monoclinic SrPb₂O₂Cl₂ (C2/m); MN12-SX; theoretical widest gap in the density of states around E_F 3.403 eV; theoretical HOMO-LUMO energy gap ΔE_HL 3.403 eV
trigonal In₆GaAlN₈ (P3m1); r2SCAN meta-GGA; theoretical widest gap in the density of states around E_F 0.682 eV; theoretical HOMO-LUMO energy gap ΔE_HL 0.682 eV
ZnBF5 (C2/c), Ga substituting for Zn, 1 in 4; RS-DDH; theoretical widest gap in the density of states around E_F 5.097 eV; theoretical HOMO-LUMO energy gap ΔE_HL 4.817 eV; cell spin magnetic moment 1 μ_B; largest on-site spin moment 0.313 μ_B
In2GaPAs2 (P3m1), Sn substituting for In (site 3 of 4), 1 in 12; HSE06 hybrid DFT; theoretical widest gap in the density of states around E_F 0.261 eV; theoretical HOMO-LUMO energy gap ΔE_HL 0.000 eV
SC16 GaAs, substitutional Ca on the Ga site, substituted fraction x = 1/16; HSE06 hybrid DFT; theoretical widest gap in the density of states around E_F 0.207 eV; theoretical HOMO-LUMO energy gap ΔE_HL 0.000 eV; vs measured: GaAs (phase not stated): band gap 1.43 eV (low-temperature grown)
monoclinic In₇GaSe₆S₂ (Pm), substitutional P on the S site (site 2 of 2), substituted fraction x = 1/4; SG4; theoretical widest gap in the density of states around E_F 0.234 eV; theoretical HOMO-LUMO energy gap ΔE_HL 0.000 eV
monoclinic La₃AgO₆ (P2/m); HSE06 hybrid DFT (remark: doubtful); theoretical widest gap in the density of states around E_F 2.440 eV
monoclinic Ge₂BiSb₃Te₈ (Cm); HSE06 hybrid DFT; theoretical widest gap in the density of states around E_F 0.426 eV; theoretical HOMO-LUMO energy gap ΔE_HL 0.426 eV